CsAs4O6I (P6/mmm), (0001) slab by band alignment in G0W0 (on r2SCAN's bands) => G0W0 ionization potential of the most stable surface 7.40 eV, G0W0 electron affinity 2.84 eV